DFT results

According to TM, the point defect Si_Al in Al₁₂W in Im-3, #204 (1 of 24 replaced) (remark: doubtful: it includes the strain energy of another functional's geometry) has a substitution energy of -0.04 eV.
At the HSE06 hybrid DFT level, the (101) surface of Sc5Ag4Zn in P4/mmm (6.6 Å film) shows a theoretical band gap of 0.00 eV.
At the HSE06 hybrid DFT level, Al₃TiTa₁₁C₉ in Cm, #8 (close dopant pair) shows a density of states within about 0.4 eV of the Fermi level of 0.237 states/eV per atom.
According to HSE06 hybrid DFT, the neutral point defect V_W (next to 3 S and 3 Se) in ordered W₀.₇₅Mo₀.₂₅S₁.₅Se₀.₅ in P-6m2, #187 (36-atom simulation cell) has a theoretical gap between filled and empty levels of 0.000 eV.
At the rVV10 level, ScGeTe₃ in P2₁/m, #11 shows a volume of 30.8 Å³ per atom.
At the DFT (PBEsol) level, a (100)-oriented Cr₂Y₂CSi₂ surface in C2/m, #12 (thickness t = 4.3 Å) shows a net magnetic moment of 0.84 μB per atom.
At the HSE06 hybrid DFT level, the point defect Ru_Cd in stannite CdCu₂SiTe₄ in I-42m, #121 (1 of 4 replaced) (remark: doubtful: a hybrid seldom loses a moment, so this one has probably kept a false state from its start) shows a theoretical gap between filled and empty levels of 0.000 eV, a net spin moment of the cell of 0.000 μB and a largest spin moment on one atom of 0.000 μB.
At the DFT (PBEsol) level, AuRb₂Cl in R-3m, #166 shows a hole mass (harmonic mean over directions) of 2.714 m_e, a shear modulus (Hill average) of 6.42 GPa, a Young's modulus (Hill average) of 16.63 GPa, an elastic constant C11 of 21.04 GPa and an elastic constant C12 of 7.40 GPa.
At the DFT-LDA level, a (100)-oriented Ti₂HfC surface in Cmmm, #65 (thickness t = 9.2 Å) shows a work function of 4.23 eV.
At the DFT (PBEsol) level, BaMgZr2O6 in I-42m shows a formation energy of -3.16 eV per atom.
According to optB88-vdW, the (11-20) surface of CoPt3 in R-3m (8.2 Å film) has a work function of 5.15 eV.
According to r2SCAN meta-GGA, RbKC2O2 in Cmcm has a formation energy of -0.96 eV per atom.
According to r2SCAN meta-GGA, NiZrSi in Pnma, #62 has a formation energy of -0.94 eV per atom.
At the r²SCAN+SOC level, Ca2ScPd4Ge3 in P-4m2 shows a density of states within about 0.4 eV of the Fermi level of 0.535 states/eV per atom.
According to HSE06 hybrid DFT, a (11-20)-oriented Nb₄B₂SnS surface in P-6m2, #187 (thickness t = 8.2 Å) has a work function of 3.95 eV.
According to r²SCAN+D3(BJ), a 2D slab of Nb₃Se₂ in I4/mmm, #139 (number of layers: 2) has a cleavage energy of 0.65 J/m².
At the r2SCAN meta-GGA level, a neutral Zn vacancy in LaAg2Zn in R-3m (32-atom cell, from the pure elements) shows a formation energy of 1.03 eV.
At the OFR2 level, the point defect Fe_Co (site 1 of 3) in NiPt₃Co₂ in P4/mmm, #123 (Fe doping level: 25%) shows a density of states within about 0.4 eV of the Fermi level of 1.124 states/eV per atom, a spin polarisation near the Fermi level of -40.52 %, a net spin moment of the cell of 11.8 μB and a largest spin moment on one atom of 2.975 μB.
According to HSE06 hybrid DFT, the (10-10) surface of Y6AlSb2 in P-62m (21.2 Å film) (remark: doubtful: it includes the strain energy of another functional's geometry) has a surface energy of 0.85 J/m².
At the r2SCAN meta-GGA level, the neutral point defect Cuᵢ in K₂Te₅ in C2/m, #12 (28-atom host supercell, K-rich regime) shows a formation energy of 0.54 eV.
According to HSE06 hybrid DFT, the (100) surface of Zr3Se2 in I4/mmm (7.3 Å film) has a theoretical band gap of 0.00 eV.
According to SOGGA, the point defect Be_Fe in Fe₃Ge in Pm-3m, #221 (1 of 24 replaced) has a density of states within about 0.4 eV of the Fermi level of 0.945 states/eV per atom, a spin polarisation near the Fermi level of -42.65 % and a largest spin moment on one atom of 2.320 μB.
According to r²SCAN+rVV10, SbTe in P-3m1, #164 has a lattice constant a of 4.301 Å and a lattice constant c of 24.25 Å. Experiment gives SbTe (P-3m1) a = 4.26, c = 23.9 Å (BiSe type).
At the DFT-LDA level, Li6Ba4TaNbN8 in C2 shows a hole mass (harmonic mean over directions) of 1.706 m_e.